| formula | symmetry | system | theory | result |
|---|---|---|---|---|
| orthorhombic Ga4NAs3 | Amm2 | neutral nitrogen vacancy (V(N)), 32-atom cell | HSE06 | density of states within about 0.4 eV of the Fermi level 0.094 states/eV per atom |
| hexagonal SrCu3Si2 | P63/mmc | - | WC | density of states within about 0.4 eV of the Fermi level 0.371 states/eV per atom |
| tetragonal UPd5Al2 | I4/mmm | tin-on-aluminum substitution (Sn(Al)), 12.5% Sn | PBEsol+SOC | density of states within about 0.4 eV of the Fermi level 0.917 states/eV per atom; net spin moment of the cell 6.699 μB; largest spin moment on one atom 1.635 μB; largest orbital moment on one atom, in size 2.634 μB |
| L10 CoPt | P4/mmm | Mn substituting for Pt, 25% Mn | PBEsol | density of states within about 0.4 eV of the Fermi level 1.297 states/eV per atom; spin polarisation near the Fermi level -30.52 %; net spin moment of the cell 11.28 μB; largest spin moment on one atom 3.271 μB |